Computed values

NiAl (nickel monoaluminide) (C2/m), (100) facet, film thickness 21.4 Å / SevenNet-0 (machine-learned potential) / surface energy σ 1.9 J m-2
TaMoS₄ (P6̄m2), As incorporated on the S sublattice (AsS) (next to 3 Ta), sublattice concentration 1/16 / rev-vdW-DF2 (remark: doubtful: it includes the strain energy of another functional's geometry) / ΔE_sub 2.6 eV